Simulation summary

formula, symmetry, case, functional, remark, result
In2GaAlO6, P-6m2, -, PBE, -, mean atomic volume 11.6 A^3/atom
trigonal InGaB2N4, P3m1, -, PET-OMAD-S (machine-learned potential), doubtful: the cell is unstable against strain in DFT, C44 90.42 GPa; Hill-averaged Poisson ratio 0.344; longitudinal acoustic velocity (polycrystalline average) 7.255 km s⁻¹; isotropic aggregate V_S 3.537 km s⁻¹; Debye temperature from elastic wave velocities 559.2 K
orthorhombic Ba2ZrTiO6, Pmm2, at 3 GPa, PBE, -, a 4.113 angstrom; b-axis length 8.129 angstrom; cell parameter along the c axis 4.175 angstrom; mass per unit volume 6.064 g/cm^3; ⟨d_NN⟩ 2.142 angstrom; d_min(O–first shell) 1.820 angstrom
RuIn3, P42/mnm, -, PBE, -, calculated E_gap 0.24 eV
Ta2NbSi6, C222, +1% biaxial strain in the (001) plane, rSCAN, -, "near-Fermi-level density of states (DOS, window half-width ≈ 0.2 eV) 0.306 states/eV per atom"
tetragonal Cs2IBr, P4/mmm, -, PBE, -, enthalpy of formation -1.74 eV atom⁻¹
Pb2TiBiO6, Fm-3m, -, SevenNet-0 (machine-learned potential), -, enthalpy of formation -1.61 eV atom⁻¹
Ge5SiN8, Pm, +2% biaxial strain in the (100) plane, HSEsol, -, calculated E_gap 3.68 eV